Computed values

We ran DFT (r2SCAN) on an In atom (bonded to 6 O; 2.68 Å from the defect) at an O vacancy holding one H (charge +1; as H on metal; the missing O was bonded to 2 In and 2 Zn; nearest metals Zn at 1.8 Å, Zn at 1.8 Å, In at 2.6 Å, In at 2.7 Å and Ga at 2.8 Å) in a-InGaZnO4 (cooling rate 270 K/ps) (remark: not checked against measurements; a learned potential made the glass; without the cell's charged background, about 0.2 eV higher per unit of positive charge; with the core hole its sign may differ) and found that its initial-state In 1s core-level binding energy shift relative to the In average in the defect-free film is 0.15 eV and its initial-state ΔBE(In 1s) vs. the same atom without the defect is 0.16 eV.
When an In atom (bonded to 5 O; 3.89 Å from the defect) at an O vacancy holding one H (charge -1; as H on metal; the missing O was bonded to 3 In and 1 Zn; nearest metals In at 1.7 Å, In at 2.0 Å, In at 2.3 Å, In at 3.5 Å and In at 3.9 Å) in In-Ga-Zn oxide (amorphous, 10:1:1 metal atomic ratio) is calculated with DFT (r2SCAN) (remark: not checked against measurements; a learned potential made the glass; it may ionize in a larger cell; metals trap two of the electrons, and in HSE06 such forms are almost never as stable as charge +1; without the cell's charged background, about 0.2 eV higher per unit of positive charge; with the core hole its sign may differ), the initial-state In 1s core-level binding energy shift relative to the In average in the defect-free film is -0.22 eV and the initial-state ΔBE(In 1s) vs. the same atom without the defect is 0.14 eV.
When an In atom (bonded to 6 O; 3.63 Å from the defect) at an O vacancy (charge +2; the missing O was bonded to 2 In and 1 Ga; nearest metals In at 2.5 Å, In at 2.6 Å, Ga at 2.9 Å, Ga at 3.1 Å and In at 3.5 Å) in amorphous In-Ga-O with In:Ga = 3:1 is calculated with DFT (r2SCAN) (remark: not checked against measurements; a learned potential made the glass; without the cell's charged background, about 0.2 eV higher per unit of positive charge; with the core hole its sign may differ), the initial-state In 1s core-level binding energy shift relative to the In average in the defect-free film is -0.35 eV and the initial-state ΔBE(In 1s) vs. the same atom without the defect is -0.08 eV.
When an In atom (bonded to 6 O; 2.85 Å from the defect) at interstitial H (charge -1; as a hydroxyl; nearest metals Ga at 2.3 Å, In at 2.5 Å, In at 2.7 Å, In at 2.7 Å and In at 2.9 Å) in amorphous In-Ga-O with In:Ga = 1:1 is calculated with DFT (r2SCAN) (remark: not checked against measurements; a learned potential made the glass; metals trap two of the electrons, and in HSE06 such forms are almost never as stable as charge +1; without the cell's charged background, about 0.2 eV higher per unit of positive charge; with the core hole its sign may differ), the initial-state In 1s core-level binding energy shift relative to the In average in the defect-free film is -0.12 eV and the initial-state ΔBE(In 1s) vs. the same atom without the defect is 0.08 eV.
When an In atom (bonded to 5 O; 3.00 Å from the defect) at interstitial H (charge -1; as a hydroxyl; nearest metals In at 2.5 Å, Zn at 2.6 Å, Ga at 2.6 Å, In at 2.6 Å and In at 3.0 Å) in amorphous In-Ga-Zn oxide (In:Ga:Zn = 2:1:1) is calculated with DFT (r2SCAN) (remark: not checked against measurements; a learned potential made the glass; it may ionize in a larger cell; metals trap two of the electrons, and in HSE06 such forms are almost never as stable as charge +1; includes a lasting rearrangement of the glass; without the cell's charged background, about 0.2 eV higher per unit of positive charge; with the core hole its sign may differ), the initial-state In 1s core-level binding energy shift relative to the In average in the defect-free film is 0.18 eV and the initial-state ΔBE(In 1s) vs. the same atom without the defect is 0.08 eV.
When an In atom (bonded to 4 O; 3.65 Å from the defect) at an O vacancy holding one H (charge -1; as H on metal; the missing O was bonded to 2 Ga and 2 Zn; nearest metals Ga at 1.3 Å, Zn at 1.8 Å, Zn at 2.0 Å, Zn at 3.1 Å and Ga at 3.6 Å) in In-Ga-Zn oxide (amorphous, 1:3:6 metal atomic ratio) is calculated with DFT (r2SCAN) (remark: not checked against measurements; a learned potential made the glass; metals trap two of the electrons, and in HSE06 such forms are almost never as stable as charge +1; includes a lasting rearrangement of the glass; without the cell's charged background, about 0.2 eV higher per unit of positive charge; with the core hole its sign may differ), the initial-state In 1s core-level binding energy shift relative to the In average in the defect-free film is 0.44 eV and the initial-state ΔBE(In 1s) vs. the same atom without the defect is -0.01 eV.
We ran DFT (r2SCAN) on an In atom (neighbours O at 2.04, 2.15, 2.16 and 2.29 Å; H at 1.85 Å; nearest metal In at 3.22 Å; 1.85 Å from the defect) at an O vacancy holding one H (charge +1; as H on metal; the missing O was bonded to 2 In, 1 Ga and 1 Zn; nearest metals In at 2.0 Å, In at 2.2 Å, Ga at 2.3 Å, Zn at 2.9 Å and Ga at 3.3 Å) in In-Ga-Zn oxide (amorphous, 3:1:2 metal atomic ratio) (remark: not checked against measurements; a learned potential made the glass; without the cell's charged background, about 0.2 eV higher per unit of positive charge; with the core hole its sign may differ) and found that its initial-state In 1s core-level binding energy shift relative to the In average in the defect-free film is 0.21 eV and its initial-state ΔBE(In 1s) vs. the same atom without the defect is -0.23 eV.
When an In atom (neighbours O at 2.06, 2.15, 2.18, 2.20 and 2.23 Å; nearest metal Zn at 2.95 Å; 3.83 Å from the defect) at interstitial H (charge +1; as a hydroxyl; nearest metals Zn at 2.3 Å, In at 2.6 Å, In at 2.7 Å, In at 2.8 Å and In at 2.9 Å) in In-Ga-Zn oxide (amorphous, 5:1:3 metal atomic ratio) is calculated with DFT (r2SCAN) (remark: not checked against measurements; a learned potential made the glass; without the cell's charged background, about 0.2 eV higher per unit of positive charge; with the core hole its sign may differ), the initial-state In 1s core-level binding energy shift relative to the In average in the defect-free film is -0.08 eV and the initial-state ΔBE(In 1s) vs. the same atom without the defect is 0.33 eV.
We ran DFT (r2SCAN) on an In atom (bonded to 4 O; to 5 O without the defect; 3.01 Å from the defect) at an O vacancy holding one H (charge -1; as H on metal; the missing O was bonded to 2 Ga and 1 Zn; nearest metals Ga at 1.6 Å, Zn at 2.0 Å, In at 3.0 Å, Zn at 3.2 Å and Zn at 3.4 Å) in amorphous In-Ga-Zn oxide (In:Ga:Zn = 1:1:2) (remark: not checked against measurements; a learned potential made the glass; it may ionize in a larger cell; metals trap two of the electrons, and in HSE06 such forms are almost never as stable as charge +1; includes a lasting rearrangement of the glass; without the cell's charged background, about 0.2 eV higher per unit of positive charge; with the core hole its sign may differ) and found that its initial-state In 1s core-level binding energy shift relative to the In average in the defect-free film is 0.17 eV and its initial-state ΔBE(In 1s) vs. the same atom without the defect is 0.12 eV.
We ran DFT (r2SCAN) on an In atom (with a share of the trapped electrons; neighbours O at 2.09, 2.12 and 2.34 Å; nearest metal Zn at 2.95 Å; 3.65 Å from the defect) at interstitial H (charge -1; as a hydroxyl; nearest metals Zn at 2.7 Å, In at 2.7 Å, In at 2.8 Å, Zn at 2.8 Å and In at 3.0 Å) in amorphous In-Zn-O with In:Zn = 1:1 (remark: not checked against measurements; a learned potential made the glass; it may ionize in a larger cell; metals trap two of the electrons, and in HSE06 such forms are almost never as stable as charge +1; includes a lasting rearrangement of the glass; without the cell's charged background, about 0.2 eV higher per unit of positive charge; with the core hole its sign may differ) and found that its initial-state In 1s core-level binding energy shift relative to the In average in the defect-free film is 0.61 eV and its initial-state ΔBE(In 1s) vs. the same atom without the defect is 0.55 eV.
When an In atom (bonded to 6 O; 3.32 Å from the defect) at an O vacancy (charge +2; the missing O was bonded to 3 In and 1 Ga; nearest metals Ga at 2.1 Å, In at 2.5 Å, In at 2.5 Å, In at 2.6 Å and Zn at 2.8 Å) in amorphous In-Ga-Zn oxide (In:Ga:Zn = 4:1:1) is calculated with DFT (r2SCAN) (remark: not checked against measurements; a learned potential made the glass; without the cell's charged background, about 0.2 eV higher per unit of positive charge; with the core hole its sign may differ), the initial-state In 1s core-level binding energy shift relative to the In average in the defect-free film is 0.35 eV and the initial-state ΔBE(In 1s) vs. the same atom without the defect is -0.08 eV.
When an In atom (neighbours O at 2.12, 2.14, 2.15, 2.21, 2.22 and 2.35 Å; nearest metal Ga at 2.90 Å) in In-Ga-Zn oxide (amorphous, 3:1:1 metal atomic ratio) (defect-free, melt-quenched sample 1) is calculated with DFT (r2SCAN) (remark: not checked against measurements; a learned potential made the glass), the initial-state In 1s core-level binding energy shift relative to the In average in the defect-free film is 0.17 eV.
When an In atom (bonded to 4 O; to 5 O without the defect; 3.74 Å from the defect) at an O vacancy (charge +2; the missing O was bonded to 2 In, 1 Ga and 1 Zn; nearest metals Zn at 2.0 Å, In at 2.3 Å, In at 2.4 Å, Ga at 2.5 Å and Ga at 2.7 Å) in In-Ga-Zn oxide (amorphous, 4:2:3 metal atomic ratio) is calculated with DFT (r2SCAN) (remark: not checked against measurements; a learned potential made the glass; without the cell's charged background, about 0.2 eV higher per unit of positive charge; with the core hole its sign may differ), the initial-state In 1s core-level binding energy shift relative to the In average in the defect-free film is 0.63 eV and the initial-state ΔBE(In 1s) vs. the same atom without the defect is -0.01 eV.
When an In atom (bonded to 5 O; 3.82 Å from the defect) at an O vacancy holding one H (charge -1; as H on metal; the missing O was bonded to 2 In and 2 Zn; nearest metals Zn at 1.8 Å, In at 2.0 Å, Zn at 2.3 Å, In at 2.7 Å and In at 3.7 Å) in amorphous In-Ga-Zn oxide (In:Ga:Zn = 5:1:6) is calculated with DFT (r2SCAN) (remark: not checked against measurements; a learned potential made the glass; it may ionize in a larger cell; metals trap two of the electrons, and in HSE06 such forms are almost never as stable as charge +1; without the cell's charged background, about 0.2 eV higher per unit of positive charge; with the core hole its sign may differ), the initial-state In 1s core-level binding energy shift relative to the In average in the defect-free film is -0.02 eV and the initial-state ΔBE(In 1s) vs. the same atom without the defect is 0.02 eV.
When an In atom (bonded to 6 O; 3.84 Å from the defect) at interstitial H (charge -1; as a hydroxyl; nearest metals In at 2.3 Å, Zn at 2.3 Å, In at 2.4 Å, In at 2.5 Å and In at 2.9 Å) in amorphous In-Zn oxide (In:Zn = 2:1) is calculated with DFT (r2SCAN) (remark: not checked against measurements; a learned potential made the glass; it may ionize in a larger cell; metals trap two of the electrons, and in HSE06 such forms are almost never as stable as charge +1; includes a lasting rearrangement of the glass; without the cell's charged background, about 0.2 eV higher per unit of positive charge; with the core hole its sign may differ), the initial-state In 1s core-level binding energy shift relative to the In average in the defect-free film is 0.07 eV and the initial-state ΔBE(In 1s) vs. the same atom without the defect is 0.02 eV.
We ran DFT (r2SCAN) on an In atom (bonded to 4 O; to 5 O without the defect; 3.03 Å from the defect) at an O vacancy holding two H (charge +2; as one H on metal and a hydroxyl; the missing O was bonded to 2 In, 1 Ga and 1 Zn; nearest metals Ga at 1.9 Å, Zn at 2.4 Å, In at 2.7 Å, In at 3.0 Å and In at 3.7 Å) in In-Ga-Zn oxide (amorphous, 3:2:1 metal atomic ratio) (remark: not checked against measurements; a learned potential made the glass; without the cell's charged background, about 0.2 eV higher per unit of positive charge; with the core hole its sign may differ) and found that its initial-state In 1s core-level binding energy shift relative to the In average in the defect-free film is 0.28 eV and its initial-state ΔBE(In 1s) vs. the same atom without the defect is 0.16 eV.